First-principles data

Q: What does HSE give for S on Si's site near the interface of SiO2 on Si0.75Ge0.25(001) strained to Si (d_int = 3.9 Å (in Si₀.₇₅Ge₀.₂₅, from interface #1)) (remark: one site in one model; shallow levels aren't counted)?
A: The stable charge state at the VBM of Si₀.₇₅Ge₀.₂₅ is 1 e and the most stable defect charge when the Fermi energy is at the bottom of the Si₀.₇₅Ge₀.₂₅ conduction band is 0.00 e.

Task: estimate the HISS result for Pt on Si's site near the interface of pseudomorphic Si0.75Ge0.25 on Si(001) (2.1 Å deep in Si₀.₇₅Ge₀.₂₅, measured from interface 1, 4-fold coordinated by Si) (remark: one site in one model; shallow levels aren't counted).
Answer: stable charge state at the VBM of Si₀.₇₅Ge₀.₂₅ 1 e and most stable defect charge when the Fermi energy is at the bottom of the Si₀.₇₅Ge₀.₂₅ conduction band -1 e